DFT results

According to AM05, HfNb3CN2 [Imm2] has a theoretical band gap of 0.00 eV.
According to DD-RSH-CAM, chalcopyrite CuGaSe2 has a theoretical band gap of 1.78 eV. When CuGaSe2 (I-42d) is measured, the band gap is 1.67 eV (chalcopyrite, direct).
At the r²SCAN level, Mg4AsPN6 [Cm] shows a theoretical band gap of 3.67 eV.
According to LDA, ruthenium germanide (RuGe2) [C2/m] ([100] axis strained uniaxially by +1%) has a theoretical band gap of 0.00 eV.
According to HSE, In5Sb3S3 [Pmm2] has a theoretical band gap of 0.35 eV.
At the MS-B86bl level, strontium bismuth arsenide (SrBiAs) [Cmcm] shows a theoretical band gap of 0.00 eV.
At the HSE level, V3IrPt2 [C2/m] shows a theoretical band gap of 0.00 eV.
At the HSE level, RbLiSO4 [F-43m] (using the CsLiSO4 cell parameters) shows a theoretical band gap of 6.62 eV.
According to optB88-vdW, ScAuSe2 [R3m] has a theoretical band gap of 0.32 eV.
According to HSE, the Nb-Ir-Sn compound Nb6IrSn [Pm-3] has a theoretical band gap of 0.00 eV.
At the HSE level, lanthanum silver tin germanide (LaAg2SnGe) [I4mm] shows a theoretical band gap of 0.00 eV.
According to HSE, the Mo-Pt compound MoPt2 [I4/mmm] (using the TaPt2 cell parameters) has a theoretical band gap of 0.00 eV.